HSE06 + SOC gives monoclinic Cd5HgO6 in C2/m, No. 12 a maximum hole effective mass over all directions of 6.2 m_e, a m*_DOS,h of 2.2 m_e and a valence-band effective DOS at 300 K of 8e+19 cm⁻³.
HSE06 + SOC gives Cu2ZnGeTe3S in Cm a maximum hole effective mass over all directions of 1.5 m_e, a m*_DOS,h of 0.38 m_e and a valence-band effective DOS at 300 K of 6e+18 cm⁻³.
HSE06 + SOC predicts that monoclinic SnHgCu2Te2Se2 in C2, No. 5 has a maximum hole effective mass over all directions of 0.74 m_e, a m*_DOS,h of 0.52 m_e and a valence-band effective DOS at 300 K of 9.3e+18 cm⁻³.
HSE06 + SOC gives tetragonal Bi2Ca2Ba2S in I4/mmm, No. 139 a maximum hole effective mass over all directions of 3.4 m_e, a m*_DOS,h of 0.32 m_e and a valence-band effective DOS at 300 K of 4.5e+18 cm⁻³.
HSE06 + SOC predicts that CuHgInTe3 in Cm has a maximum hole effective mass over all directions of 0.80 m_e, a m*_DOS,h of 0.36 m_e and a valence-band effective DOS at 300 K of 5.5e+18 cm⁻³.
hybrid DFT (HSE06) gives monoclinic GaBa2GeN in P2_1/m, No. 11 a maximum hole effective mass over all directions of 24 m_e, a m*_DOS,h of 1.1 m_e and a valence-band effective DOS at 300 K of 2.8e+19 cm⁻³.
HSE06 + SOC gives orthorhombic AgBa2Si3 in Fddd, No. 70 a maximum hole effective mass over all directions of 1.3 m_e, a m*_DOS,h of 2.4 m_e and a valence-band effective DOS at 300 K of 9.1e+19 cm⁻³.
hybrid DFT (HSE06) gives monoclinic Ir2Bi5O12 in C2/m, No. 12 a maximum hole effective mass over all directions of 1.6 m_e, a m*_DOS,h of 0.94 m_e and a valence-band effective DOS at 300 K of 2.3e+19 cm⁻³.
Experimentally, Cu2GeSe3 (Imm2) has a hole mass of 0.4 m_e. HSE06 + SOC gives orthorhombic copper germanium selenide a maximum hole effective mass over all directions of 4.6 m_e, a m*_DOS,h of 0.56 m_e and a valence-band effective DOS at 300 K of 1.1e+19 cm⁻³.
HSE06 + SOC gives orthorhombic PtCuAsS2 in Cmc2_1, No. 36 a maximum hole effective mass over all directions of 0.83 m_e, a m*_DOS,h of 0.54 m_e and a valence-band effective DOS at 300 K of 9.9e+18 cm⁻³.
HSE06 + SOC gives Cu2HgSnSeS3 in Cm a maximum hole effective mass over all directions of 1.2 m_e, a m*_DOS,h of 1.0 m_e and a valence-band effective DOS at 300 K of 2.6e+19 cm⁻³.
HSE06 + SOC gives tetragonal Bi2Ba5O2 in P4/mmm, No. 123 a maximum hole effective mass over all directions of 0.42 m_e, a m*_DOS,h of 0.16 m_e and a valence-band effective DOS at 300 K of 1.6e+18 cm⁻³.
HSE06 + SOC predicts that luzonite Cu3AsS4 has a maximum hole effective mass over all directions of 0.70 m_e, a m*_DOS,h of 1.3 m_e and a valence-band effective DOS at 300 K of 3.7e+19 cm⁻³.